gamma-Fe2WO6 | r²SCAN+U+rVV10 | magnetization M 0.00 Bohr magnetons per atom
SmSbTe (space group P4/nmm) | PBEsol | cell volume per atom 28.0 Å³ per atom
W2MoS (space group P4/nmm) | r²SCAN+rVV10 | heat of formation -0.15 eV/atom
NaCaBi (space group F-43m) | HSE06 | theoretical minimum vertical gap between the valence and conduction bands 1.54 eV | density ρ 4.29 g/cm3
cubic sodium selenoantimonate | r²SCAN+rVV10 | modulus of rigidity 6.5 GPa | Young's modulus (Y) 18 GPa
monoclinic sodium hexafluoroaluminate | HSE06 | theoretical minimum vertical gap between the valence and conduction bands 9.43 eV
Cs2PtBi2 (space group Cmcm) | PBE | density ρ 6.71 g/cm3 | energy above the lowest-energy combination of other phases -48 meV/atom | energy of cohesion 2.78 eV/atom
K3AuPb4 (space group Pmmn) | r²SCAN+rVV10 | B_0 17 GPa